Computed values

compound, symmetry, case, functional, remark, result
YCoMnF7, P63mc, -, r²SCAN+U, -, computed energy gap 3.7 eV
Sn₂Cr₂S₅, "Pc, no. 7", -, r²SCAN+rVV10, -, ΔEf -0.8 eV atom⁻¹
Ni₂Mg₅LiO₈, "Immm, no. 71", -, r²SCAN+U, -, density 4.28 g/cm^3; energy above the convex hull of competing phases 10 meV per atom
AlCoNa₂O₄, "Imma, no. 74", -, HSE06, -, computed minimum direct band gap 4.19 eV
GaCr₂N MAX phase, -, "double counting: fixed, bands: r2scan, kelvin: 600", "r²SCAN+DMFT at 600 K with a fixed double counting, paramagnetic", -, gap in the paramagnetic DMFT spectral function 0.0 eV; largest long-lived local moment along one axis in paramagnetic DMFT 1.83 μB; largest equal-time local moment ⟨m_z²⟩^(1/2) from dynamical mean-field theory (DMFT) 2.60 μB
Be₁₁CN₆, "R3, no. 146", -, r2SCAN, -, density 2.67 g/cm^3; energy above the convex hull of competing phases 56 meV per atom; cohesive energy Ec 5.35 eV atom⁻¹
TaSc₂CuN₄, "P2₁/m, no. 11", -, r2SCAN, -, net spin moment 0.0 Bohr magnetons per atom
Li4Zn7CoMo8Re4O48, R3m, -, r²SCAN+U, -, computed energy gap 1.6 eV
potassium metatitanate, "Cmcm, no. 63", -, r²SCAN+rVV10, -, net spin moment 0.0 Bohr magnetons per atom
BaHg₂As₂O₈, "P2₁/c, no. 14", -, r2SCAN, -, density 6.22 g/cm^3; energy above the convex hull of competing phases 19 meV per atom; cohesive energy Ec 3.87 eV atom⁻¹
half-Heusler TiFeTe, -, "(111)-oriented surface, no spin", r2SCAN, may be polar, γ_surf 1.7 J m⁻²
Mg2Pd2H, Cmce, (221) surface, PBEsol, -, γ_surf 1.1 J m⁻²
FeTa2Te6, C2/m, -, r²SCAN+rVV10, -, maximum atomic magnetic moment μ_max 2.96 μB; μ0M 0.12 T; absolute DOS spin polarization at EF 23 %; energy change from FM to the most stable non-FM ordering 18 meV per magnetic atom
ordered Sc₀.₄Ga₀.₆N, "Pmn2₁, no. 31", -, r2SCAN, -, average volume per atom 12 Å³ per atom
SrK₂Si₄, "P2₁3, no. 198", -, r2SCAN, -, net spin moment 0.0 Bohr magnetons per atom
AlNi₂Fe₇, "P4/mmm, no. 123", -, r2SCAN, -, bulk modulus B 179 GPa